Formula, Space group, Case, Theory, Remark, Surface energy σ [J/m^2]
wolframite-type ScTaO4, P2/c, "(001) surface, 10.3 Å film", PBEsol, doubtful: it includes the strain energy of another functional's geometry, 1.4
GeO4Si, C2221, "(110)-oriented surface, film 10.2 angstroms in thickness", PBE, -, 1.1